First-principles data

Within HISS, CdGaSn2 [P4/mmm] is found to have a theoretical electronic band gap of 0.0 eV.
LiInTe2 [P-3m1] (+1.5% uniaxial strain along [11-20], other dimensions held) was studied in hybrid DFT (HSE06) (remark: without LO-TO splitting), where its ω_max(Γ) equals 237 cm-1.
Cs2Ag2HfSe2S2 [C2] was studied in hybrid DFT (HSE06), where its atomic volume equals 32 Å^3/atom.
Ag2HgSbTe4 [I-42m] was studied in r²SCAN+SOC, where its formation enthalpy equals -0.1 eV/atom.
AgLi2PS4 [I-42m] was studied in hybrid DFT (HSE06), where its theoretical smallest direct gap equals 3.755 eV.
Within DFT (r2SCAN), LuTi2Ga4 [I4/mmm] (+3.6% uniaxial strain along [001], other dimensions held) is found to have a lowest ω_opt(Γ) (< 0 if imaginary) of 62.31 cm-1.
Ti3GeN2 [P63/mmc] was studied in MS-PBEl, where its electronic density of states near the Fermi level (within about 0.4 eV) equals 0.432 states/eV per atom.
GeSbS3 [R-3] was studied in HSEsol, where its theoretical smallest direct gap equals 0.831 eV.